Computed values

Crystal & Symmetry & Case & Theory & Result \\
\hline
carbon & Fd$\bar{3}$m, No. 227 & Na interstitial, net charge +1 e & DFT (r2SCAN) & separation between the sodium atom and each of its 4 nearest carbon atoms 1.73 Å; spring constant along the Na–C axis for each of the 4 nearest C atoms 28.2 eV/Å²; d(Na–C) for the 5th–10th nearest C atoms 1.91 Å; Na–C stretching force constant for the 5th to 10th nearest C atoms 14.9 eV/Å² \\
3C-SiC & F-43m & interstitial Na, charge +1 & DFT (PBEsol) & separation between the sodium atom and each of its 4 nearest carbon atoms 1.99 Å; spring constant along the Na–C axis for each of the 4 nearest C atoms 11.8 eV/Å²; separation between the sodium atom and each of its 6 nearest silicon atoms 2.32 Å; spring constant along the Na–Si axis for each of the 6 nearest Si atoms 7.5 eV/Å² \\